Simulation summary

r2SCAN run on silicon carbide in P6_3mc, hexagonal, B on C's site at the Si core of the Frank partial of vacancy type, 4H polytype, b = 1/4[0001], ξ along ⟨11-20⟩, faulted (0001) plane, lowest-energy core among those searched, 12.3 Å line length per defect (remark: not checked against measurements) finished: core-site defect level (0/-1) above bulk Ev = 0.66 eV, ε(0/-1) − E_VBM in the bulk = 0.35 eV